Computed values

pristine aluminum (111) substrate, C atom (bonded to 2 H, N and C; one of 4 alike) of intact adsorbed Hf(NEtMe)4, coverage 0.69 × 10¹⁴ cm⁻² / r2SCAN+rVV10 / distance from C to its nearest bonded H neighbour 1.09 Å / C-H bond length (max) 1.10 Å / length of the C–N bond 1.49 Å / C–C bond length 1.52 Å / vertical offset Δz from the highest non-H atom of the pre-adsorption surface 3.4 Å
α-cristobalite SiO2(101) slab with single (Q3) silanols at a coverage of 4.9 nm⁻², C atom (in C8H20HfN2; bonded to 2 H, N and C; C-N 1.45 Å, C-C 1.53 Å) of the adsorbed product of the step O-Hf(NEt2)3* + H → O-Hf(NEt2)2* + HNEt2 (earlier: Hf(NEt2)4 binds at O-H and loses NEt2 as HNEt2), coverage 0.61 × 10¹⁴ cm⁻² / r2SCAN+rVV10 (remark: the product may have lower forms) / distance from C to its nearest bonded H neighbour 1.10 Å / C-H bond length (max) 1.12 Å / vertical offset Δz from the highest non-H atom of the pre-adsorption surface 3.3 Å
In2O3(111) (bixbyite, clean surface), C atom (bonded to 3 H and N; C-N 1.46 Å; one of 5 alike) of intact adsorbed HfCp(NMe2)3, coverage 0.56 × 10¹⁴ cm⁻² / r2SCAN+rVV10 (remark: at best metastable, as a reacted form is lower) / distance from C to its nearest bonded H neighbour 1.09 Å / C-H bond length (max) 1.10 Å / vertical offset Δz from the highest non-H atom of the pre-adsorption surface 1.4 Å
clean Cu2O(111) surface, C atom (in C2H5; bonded to 3 H and C) of reacted AlEt3 (split into C4H10Al (on Cu and O) and C2H5O (with O from the slab, with no bond to the surface)), coverage 0.81 × 10¹⁴ cm⁻² / r2SCAN+rVV10 (remark: another termination may be more stable; the surface is metastable, as it has a lower form; other products may be lower) / distance from C to its nearest bonded H neighbour 1.09 Å / C-H bond length (max) 1.10 Å / C–C bond length 1.51 Å / vertical offset Δz from the highest non-H atom of the pre-adsorption surface 2.2 Å
0.25 ML O(hcp)/Ru(0001)-(2×2), C atom (bonded to 2 H, N and C; one of 2 alike) of intact adsorbed SiH3(NEt2), coverage 0.99 × 10¹⁴ cm⁻² / r2SCAN+rVV10 (remark: at best metastable, as a reacted form is lower) / distance from C to its nearest bonded H neighbour 1.09 Å / C-H bond length (max) 1.10 Å / length of the C–N bond 1.46 Å / C–C bond length 1.52 Å / vertical offset Δz from the highest non-H atom of the pre-adsorption surface 3.1 Å
NH/TiN(111) (1 ML, bulk-continuation N sites), C atom (in C4H10AlO; bonded to 3 H and Al) of the adsorbed product of the step N-H* + AlMe2(OiPr) → N-AlMe(OiPr)* + CH4, coverage 1.08 × 10¹⁴ cm⁻² / r2SCAN+rVV10 (remark: an idealized termination; the product may have lower forms) / distance from C to its nearest bonded H neighbour 1.09 Å / C-H bond length (max) 1.10 Å / length of the C–Al bond 1.99 Å / vertical offset Δz from the highest non-H atom of the pre-adsorption surface 2.8 Å
am-InGaZnO4 with a surface OH concentration of 6.9 per nm², C atom (bonded to 3 H and N; one of 6 alike) of intact adsorbed In(NMe2)3, coverage 0.86 × 10¹⁴ cm⁻² / r2SCAN+rVV10 (remark: one small patch, and a learned potential made the glass; the surface is metastable, as it has a lower form) / distance from C to its nearest bonded H neighbour 1.09 Å / C-H bond length (max) 1.10 Å / length of the C–N bond 1.47 Å / vertical offset Δz from the highest non-H atom of the pre-adsorption surface 0.1 Å
pristine palladium (111) substrate, C atom (bonded to 2 H, O and C) of intact adsorbed EtOH, coverage 0.95 × 10¹⁴ cm⁻² / r2SCAN+rVV10 / distance from C to its nearest bonded H neighbour 1.09 Å / C-H bond length (max) 1.10 Å / length of the C–O bond 1.45 Å / C–C bond length 1.50 Å / vertical offset Δz from the highest non-H atom of the pre-adsorption surface 3.0 Å